Simulation summary

Task: estimate the r2SCAN result for the (001) surface of InNiO3 (Pnma) (5.1 Å film).
Answer: conduction band minimum below the vacuum level 5.92 eV

Task: estimate the rVV10 result for La2PbI2 (R-3m, No. 166).
Answer: elastic constant C33 31.26 GPa, elastic constant C44 11.47 GPa and ν_VRH 0.282

Q: What does HSE06+D3(BJ) give for Nb2W2S7Se (P1, No. 1)?
A: The D(E) averaged from about 0.4 eV below to about 0.4 eV above E_F is 0.339 states/eV per atom.

Task: estimate the r2SCAN result for a neutral Ti-on-Sr antisite in SrTiF5 (C2/c, No. 15) (28-atom host supercell).
Answer: total magnetic moment per cell 6 μB and maximum spin magnetic moment on a single atom 1.411 μB

Q: What does r²SCAN+rVV10+SOC give for a neutral V vacancy (next to 2 Rh and 6 V) in V8Rh (I4/mmm) (27-atom cell, Rh-rich) (remark: doubtful: it includes the strain energy of another functional's geometry)?
A: The defect formation energy is 3.01 eV.

Q: What does PET-OMat-S (machine-learned potential) give for Cs2MgCdSbAs (I212121, No. 24)?
A: The G_VRH is 11.13 GPa, the Young's modulus (Voigt–Reuss–Hill average) is 26.94 GPa, the ω_max(Γ) of the simulation cell is 227.6 cm^-1, the E_mix (ref. Cs2MgCdAs2 and Cs2MgCdSb2, both P-4m2) is 8.518 meV/atom, the ν_VRH is 0.211 and the longitudinal acoustic velocity (polycrystalline average) is 2.547 km/s.

Task: estimate the rVV10 result for a freestanding sheet of Ca2MnBr6 (C2/m, No. 12) (2L).
Answer: effective mass of electrons 1.57 m_0

Q: What does r2SCAN give for As substituting for Te (site 3 of 7) in Cd3Zn4Te7 (P1, No. 1) (substitution level 1/14)?
A: The substitution energy is 1.42 eV.

Task: estimate the r²SCAN+SOC result for the (100) surface of Ti4Mo (P21/m) (8.9 Å film).
Answer: vacuum work function 3.81 eV

Q: What does HISS give for the (110) surface of Ta3Ag2 (I4/mmm) (7.1 Å film)?
A: The D(E) averaged from about 0.2 eV below to about 0.2 eV above E_F is 0.483 states/eV per atom.

Q: What does LDA give for a neutral Te vacancy (site 1 of 2) in Mo2SSeTe2 (Pm) (36-atom cell, from the pure elements) (remark: doubtful: it includes the strain energy of another functional's geometry)?
A: The defect formation energy is 2.66 eV.

Q: What does PBEsol give for the (11-20) surface of HfZrCN (P3m1) (4.8 Å film)?
A: The vacuum work function is 3.49 eV.

Task: estimate the PBEsol result for the (001) CaMgAuAl surface (C2/m, No. 12) (t_film = 22.7 Å).
Answer: surface formation energy 1.03 J m-2

Q: What does r2SCAN give for SrPb2SnO (P4/mmm, No. 123)?
A: The Debye temperature from elastic constants is 213.6 K.

Task: estimate the AM05 result for the (11-20) PdNiCu2 surface (R-3m, No. 166) (t_film = 3.9 Å) (remark: doubtful: it includes the strain energy of another functional's geometry).
Answer: surface formation energy 2.34 J m-2

Q: What does HSE06 give for a thin (010)-oriented layer of AcLaS4 (about 8 Å thick, orientation given in the ordered crystal's axes, with scandium in place of the outermost actinium)?
A: The ionization potential (IP) is 5.27 eV.